Calculated properties

With LDA, we obtain for Ba2ScSbS6 (Fm-3m) a heat of formation of -1.42 eV/atom. Calculations on LiGaSSe (P-6m2) with PBE+D3(BJ) yield a heat of formation of -0.46 eV/atom. With PBEsol, we obtain for CdIn2SnO6 (P-6m2) (remark: doubtful: it includes the strain energy of another functional's geometry) a heat of formation of -1.32 eV/atom. With PBEsol, we obtain for alpha-ScHO2 (Pnma) (remark: doubtful: it includes the strain energy of another functional's geometry) a heat of formation of -2.69 eV/atom. In the lab, ScHO2 (orthorhombic) shows a formation enthalpy of -1093.3 kJ/mol (298 K). Calculations on Cu3VO4 (I-42m) with r²SCAN yield a heat of formation of -1.34 eV/atom. Calculations on Al3InGaN5 (R3m) with PBE (remark: doubtful: it includes the strain energy of another functional's geometry) yield a heat of formation of -0.58 eV/atom. Calculations on IrCo2Si6 (P-3m1) with PBEsol yield a heat of formation of -0.56 eV/atom. Calculations on Al3B5N8 (Pmm2) with vdW-DF-cx (remark: doubtful: it includes the strain energy of another functional's geometry) yield a heat of formation of -1.06 eV/atom. With PET-MAD-S 1.6 (machine-learned potential), we obtain for Cs2Pb2Cl3Br3 (Pmmm) a heat of formation of -1.69 eV/atom. With PBE+U, we obtain for Ni2VCr3O8 (Cm) a heat of formation of -2.07 eV/atom. With PBE, we obtain for MgCdSSe (R3m) a heat of formation of -0.88 eV/atom. Calculations on PdPtS2 (Pmm2) with PET-OMat-S (machine-learned potential) yield a heat of formation of -0.42 eV/atom. Calculations on B3AlP2As2 (Cm) with PBEsol yield a heat of formation of -0.09 eV/atom. Calculations on VNbC (P2/m) with PBE (remark: doubtful: it includes the strain energy of another functional's geometry) yield a heat of formation of -0.49 eV/atom. With BLYP, we obtain for CuS (P42/mmc) (remark: doubtful: it includes the strain energy of another functional's geometry) a heat of formation of -0.14 eV/atom. Experimentally, CuS (covellite, P63/mmc) has a formation enthalpy of -53.1 kJ/mol (298.15 K). Calculations on ordered InP0.25As0.75 (Pmm2) with PBEsol yield a heat of formation of -0.19 eV/atom. With PET-OMat-S (machine-learned potential), we obtain for Ni3Cu (I4/mmm) a heat of formation of 0.03 eV/atom. Calculations on Ca2RhO4 (Cmce) with PBEsol yield a heat of formation of -2.11 eV/atom. With PBEsol, we obtain for rock-salt LuTe a heat of formation of -1.10 eV/atom. Calculations on CdCuO2 (P21/m) with PBE yield a heat of formation of -0.75 eV/atom. Calculations on Na4PtO4 (I4/m) with r²SCAN (remark: doubtful: it includes the strain energy of another functional's geometry) yield a heat of formation of -1.32 eV/atom. Calculations on ordered Hf0.5Zr0.5O2 (C2/m) with PBE yield a heat of formation of -3.44 eV/atom. With RPBE, we obtain for V2RuFe (P4/mmm) (remark: doubtful: it includes the strain energy of another functional's geometry) a heat of formation of -0.15 eV/atom. Calculations on Ca3Ag3AsP2 (P-62m) (P-62m order with 44% unlike pairs) with r2SCAN+D3(BJ)-ATM yield a heat of formation of -0.90 eV/atom.